Simulation summary

* gaseous ScCp2H, name: bis(cyclopentadienyl)hydridoscandium: ωB97X-D3(BJ) E_ZPE 4.776 eV
* gaseous NbF5(NHMe2)⁺, doublet, in loosely held pieces, cation of: (dimethylamine)pentafluoroniobium: ωB97X-D3(BJ) E_ZPE 2.812 eV